DFT results

Crystal & Space group & System & Method & Smallest-magnitude principal value of the ¹⁴N hyperfine tensor [MHz] & Intermediate-magnitude principal value of the ¹⁴N hyperfine tensor [MHz] & ¹⁴N hyperfine A-tensor eigenvalue with the largest absolute value [MHz] & Core spin-polarisation contribution to the ¹⁴N Fermi contact term [MHz] \\
\hline
wurtzite AlN & P63mc & Pd on Al's site, charge 0, spin 3/2, about C3v symmetry, nucleus: N with 4 Al at 1.88 to 1.90 Å, 4.8 Å from the atom with the most spin, mean of 6 alike & HSE06 hybrid DFT & 0.40 & 0.41 & 1.34 & -0.26 \\